We ran r2SCAN on diffusive transport of magnesium along the Σ3[1-10](111) symmetric tilt GB in molybdenum (bcc) (remark: this method missed its lab check) and found that its activation energy for diffusion along [1-10] (including any defect formation energy) is 2.70 eV, its activation energy for diffusion along [11-2] (including any defect formation energy) is 2.70 eV, its activation energy difference relative to bulk diffusion, along the easiest direction is -1.62 eV and its difference between grain-boundary and bulk activation energies plus segregation energy (lowest-barrier direction) is -2.25 eV.
We ran r2SCAN on Au diffusion along the coincidence interface of Cu(111) with N-terminated WC-type TaN(0001) (matched at 4:3 surface cells, rotated by 30°, TaN strained by -0.6% and -0.6%) (remark: this method missed its lab check; an idealized interface) and found that its activation energy for diffusion along [-101] (including any defect formation energy) is 1.79 eV, its activation energy for diffusion along [1-21] (including any defect formation energy) is 1.79 eV, its activation energy difference relative to bulk diffusion, along the easiest direction is 0.00 eV and its difference between grain-boundary and bulk activation energies plus segregation energy (lowest-barrier direction) is -0.03 eV.
We ran r2SCAN on Ta diffusion along the (11-23)[1-100] symmetric tilt grain boundary in hcp Ru (remark: this method missed its lab check; may depend on the cell's width) and found that its activation energy for diffusion along [1-100] (including any defect formation energy) is 3.25 eV, its activation energy for diffusion along [11-2-2] (including any defect formation energy) is 3.29 eV, its activation energy difference relative to bulk diffusion, along the easiest direction is -1.85 eV and its difference between grain-boundary and bulk activation energies plus segregation energy (lowest-barrier direction) is -2.69 eV.
When migration of H atoms through the bulk aluminum lattice is calculated with RPBE (remark: the same calculation in r2SCAN missed its lab check), the Q = E_f + E_m (E_f = 0 if no defect must form) is 0.18 eV.